DFT results

r2SCAN+rVV10 gives GaSeBr (space group Pmn2₁, #31) a Ga–Br nearest-neighbor distance of 2.29 angstrom and a Ga–Se nearest-neighbor distance of 2.43 angstrom.

r2SCAN+U gives silver manganese fluoride (Ag₂MnF₈) (space group P3̄m1, #164) a Mn–F nearest-neighbor distance of 1.81 angstrom and an Ag–F nearest-neighbor distance of 2.06 angstrom.

r2SCAN meta-GGA gives CaPdZnSi2 (space group I-4m2) a nearest-neighbour spacing d(Si–Si) of 2.34 angstrom, a Pd–Si nearest-neighbor distance of 2.48 angstrom, a Zn–Si nearest-neighbor distance of 2.48 angstrom and a Ca–Si nearest-neighbor distance of 3.13 angstrom.

r2SCAN+U predicts that BaNiF₆ (barium hexafluoronickelate(IV)) (space group R3̄m, #166) has a Ni–F nearest-neighbor distance of 1.77 angstrom and a Ba–F nearest-neighbor distance of 2.91 angstrom.

r2SCAN meta-GGA gives strontium silver fluoride (Sr₂AgF₈) (space group Immm, #71) an Ag–F nearest-neighbor distance of 1.94 angstrom, a nearest-neighbour spacing d(F–F) of 1.99 angstrom and a Sr–F nearest-neighbor distance of 2.53 angstrom.

r2SCAN+U predicts that MnO2 (space group I4/m) has a Mn–O nearest-neighbor distance of 1.88 angstrom.

r2SCAN meta-GGA gives the La-Mg-Cu compound La₅Mg₄Cu (space group P4/mmm, #123) a La–Cu nearest-neighbor distance of 3.18 angstrom and a La–Mg nearest-neighbor distance of 3.42 angstrom.

r2SCAN+rVV10 predicts that C₆H₈Ag₅N₃O₁₁S₂ (space group C2/m, #12) has a N–H nearest-neighbor distance of 1.02 angstrom, a C–H nearest-neighbor distance of 1.08 angstrom, an O–N nearest-neighbor distance of 1.24 angstrom, a C–O nearest-neighbor distance of 1.29 angstrom, a nearest-neighbour spacing d(C–C) of 1.38 angstrom and an O–S nearest-neighbor distance of 1.46 angstrom.

r2SCAN+rVV10 gives cesium rubidium lead chloride (Cs₂RbPb₂Cl₇) (space group I4/mmm, #139) a Pb–Cl nearest-neighbor distance of 2.81 angstrom, a Cs–Cl nearest-neighbor distance of 3.36 angstrom and a Rb–Cl nearest-neighbor distance of 3.82 angstrom.

r2SCAN meta-GGA predicts that Mg₂Sc₆CS (space group Fm3̄m, #225) has a Sc–C nearest-neighbor distance of 2.24 angstrom, a Sc–S nearest-neighbor distance of 2.51 angstrom and a Sc–Mg nearest-neighbor distance of 3.36 angstrom.

r2SCAN+rVV10 gives AuO₂Cl (space group C2/c, #15) a nearest-neighbour spacing d(O–O) of 1.21 angstrom and an Au–Cl nearest-neighbor distance of 2.36 angstrom.

r2SCAN meta-GGA predicts that La3Ir4Zn7 (space group C2/m) has an Ir–Zn nearest-neighbor distance of 2.46 angstrom, a nearest-neighbour spacing d(Zn–Zn) of 2.65 angstrom and a La–Ir nearest-neighbor distance of 2.88 angstrom.